VCo2NiSi2 (Pmn21)
functional: PBE
V/N: 12 Å3/atom

Al₃PAs₂ (Cc)
functional: PBEsol
V/N: 22 Å3/atom

W₂MoS₅Se (Cm)
functional: PET-MAD-S 1.6+D3(BJ) (machine-learned potential)
V/N: 18 Å3/atom

CoNiSi4 (C2/m)
functional: PBEsol
V/N: 13 Å3/atom

CSi₃ (R3̄)
functional: PBE
remark: doubtful: the cells may differ in a second way, such as a distortion that only some of them made, so their differences needn't come from the stated change
V/N: 14 Å3/atom

In4PAsSb2 (Pm)
functional: PBEsol
V/N: 31 Å3/atom

ordered Sn₀.₇₅Ge₀.₂₅O₂ (Immm)
functional: MACE-MPA-0 (machine-learned potential)
V/N: 12 Å3/atom

Cs₃KBr₂I₂ (R3̄m)
functional: PBEsol+D3(BJ)
V/N: 45 Å3/atom